Task: estimate the PET-OMAD-S (machine-learned potential) result for the Sc-Pt-Zn compound ScPt₂Zn (P4/mmm).
Answer: E_f -0.95 eV per atom

Q: What does EAM (force field) give for a (100)-oriented surface of Zr-Pd-Cu compound ZrPd₂Cu (I4/mmm) (film thickness 3.9 Å)?
A: The surface energy is 1.86 J/m^2.